Computed values

Calculations on the reaction [C5H14NSi]* + Hf(NEtMe)4 → NEtMe* + [C5H14NSi]Hf(NEtMe)3* (Hf(NEtMe)4 = tetrakis(ethylmethylamido)hafnium) at a full inhibitor layer of (dimethylamino)trimethylsilane (bound by SiMe3(NMe2) → SiC5H14N* + ½ H2; 1.9 per nm²) on bare (0001) face of ruthenium (supercell area of 1.57 nm²) with optB88-vdW//r2SCAN+rVV10 (remark: not checked against measurements) yield a reaction energy with the products still adsorbed, referenced to the separated reactants of -0.07 eV.